DFT results

## Si2H6 adsorbed on dried amorphous SiO2, with strained, exposed Si and 1.4 free OH per nm², coverage 0.69 per nm², intact
RPBE-D3//r2SCAN+rVV10 results
remark: the same calculation in r2SCAN+rVV10 missed its lab check; one small patch, and a learned potential made the glass; the surface is metastable, as it has a lower form; at best metastable, as a reacted form is lower in r2SCAN+rVV10
E_slab+ads − E_slab − E_ads,free: -0.47 eV

## MoOBr2/Mo(110)
optB88-vdW//rev-vdW-DF2 results
remark: the same calculation in rev-vdW-DF2 missed its lab check; some starts fell apart, so it may be short-lived
chemisorption or physisorption energy (negative if bound): -5.15 eV
ΔE_form (ref. Mo(s), HBr(g), H2O(g), H2(g)): -4.53 eV

## NH3 adsorbed on Al-terminated θ-CuAl2(001)
r2SCAN+rVV10//rev-vdW-DF2 results
remark: the same calculation in rev-vdW-DF2 missed its lab check
chemisorption or physisorption energy (negative if bound): -1.02 eV

## SiH3CH3/W(110)
RPBE//rev-vdW-DF2 results
remark: the same calculation in rev-vdW-DF2 missed its lab check
chemisorption or physisorption energy (negative if bound): -2.15 eV
formation energy taking CH4(g), SiH4(g) and H2(g) as reference states: -1.83 eV